Computed values

| Formula | System | Method | Remark | C_Q (e²qQ/h) of ¹⁷O [MHz] | Asymmetry parameter of the nuclear quadrupole interaction |
|---|---|---|---|---|---|
| amorphous InGaZnO4 (cooled at 270 K/ps) | O atom (bonded to 1 In, 1 Ga and 2 Zn; 3.45 Å from the defect) at interstitial H (charge +1; as a hydroxyl; nearest metals Ga at 2.3 Å, Ga at 2.7 Å, Zn at 2.7 Å, In at 2.8 Å and Zn at 3.0 Å) | r2SCAN meta-GGA | such values missed their lab check; a learned potential made the glass | 1.72 | 0.53 |